Computed values

Cs3Ho2YS6 [C2/m] / r2SCAN+rVV10 / effective electron mass in the a direction 0.44 mₑ / conduction-band effective mass along b 0.44 mₑ / electron effective mass perpendicular to the ab plane 0.56 mₑ
Mn5Cr(PO4)6 [P1, No. 1] / r2SCAN+U / second-order elastic constant C11 215 GPa / second-order elastic constant C12 97.8 GPa / second-order elastic constant C13 107 GPa / second-order elastic constant C22 224 GPa / second-order elastic constant C23 84.1 GPa / second-order elastic constant C33 200 GPa
ordered ZnSn0.5Si0.5P2 [I-4, No. 82] / r2SCAN / modulus of rigidity (G) 50.1 GPa / E 125 GPa / Poisson's ratio ν 0.25 / crystal density 4.03 g/cm3 / incompressibility K 82.5 GPa / universal elastic anisotropy (AU) 0.49
orthorhombic EuNbO3 / r2SCAN / magnetization M 1.36 μB/atom
SrCaCuSi3 [Fmmm, No. 69] / r2SCAN / C_abs/V of a small sphere in water (400–700 nm) 10 μm²/μm³ / C_abs/V of a small sphere in water (700–1350 nm) 6.2 μm²/μm³
Y2FePtC [P4/mmm] / r2SCAN / real part of the relative permittivity at 633 nm 2.3 / optical dielectric constant (imaginary part, 633 nm) 17
Zr3FeGe3 [C2/m, No. 12] / r2SCAN / Zr 4d partial density of states at the Fermi level per eV per Zr atom 0.54 / Fe 3d partial density of states at the Fermi level per eV per Fe atom 0.71 / Ge 4s partial density of states at the Fermi level per eV per Ge atom 0.006 / Ge 4p partial density of states at the Fermi level per eV per Ge atom 0.084
Tl2SrBe2F8 [C2, No. 5] / r2SCAN+rVV10 / a-axis hole effective mass 2.9 mₑ / hole effective mass along b 3.8 mₑ / effective hole mass along the ab-plane normal 10 mₑ